Computed values

A pair made of a hydrogen interstitial defect and an indium dopant on a tin site in cassiterite (tin dioxide) (charge +1, spin 1/2, about C1 symmetry, nucleus: Sn with 6 O at 2.04 to 2.09 Å, 4.91 Å from the atom with the most spin) was studied in PBEsol on HSE06 geometries (remark: the isotropic part lacks core polarization), where its ¹¹⁹Sn isotropic hyperfine parameter equals 23.3 MHz and its anisotropic ¹¹⁹Sn hyperfine coupling constant b (A∥ = a + 2b) equals -0.32 MHz. A Ga atom (neighbours O at 1.89, 1.94, 1.99 and 2.00 Å; H at 1.66 Å; nearest metal Zn at 3.14 Å; 1.66 Å from the defect) at an O vacancy with one H 2.2 Å away (charge -1; as H on metal; the missing O was bonded to 2 Ga and 1 Zn; the metals nearest to the vacant site are Ga at 1.6 Å, Zn at 1.7 Å, Ga at 2.7 Å, Zn at 3.1 Å and Zn at 3.2 Å) in amorphous In-Ga-Zn oxide (In:Ga:Zn = 1:1:2) was studied in LAK on r2SCAN geometries (remark: such values missed their lab check; a learned potential made the glass; metals trap two of the electrons, and in HSE06 such forms are almost never as stable as charge +1; includes a lasting rearrangement of the glass), where its ⁷¹Ga quadrupolar coupling constant C_Q equals -10.3 MHz and its EFG tensor asymmetry equals 0.76. an O vacancy near the interface of amorphous HfO2 on amorphous SiO2 (5.5 Å into the amorphous HfO2 from interface 1) was studied in r2SCAN (remark: one site in one model; the same calculation in HSE06 missed its lab check), where its E(+1/0) − EV, with EV of amorphous HfO₂ equals 3.61 eV. Within PBEsol ΔSCF on r2SCAN+rVV10 geometries, an F atom (bonded to Ta) of intact adsorbed TaF5 on α-cristobalite SiO₂(101) surface with 2.4 OSi(CH3)3 and 2.4 OH groups per nm² (θ = 0.61 nm⁻²) (remark: its lab check passed, but had no case like this; one of several forms of this termination) is found to have a F 1s binding energy (referenced to the vacuum level of the adsorbate-free surface, calibrated to one measured line) of 691.43 eV.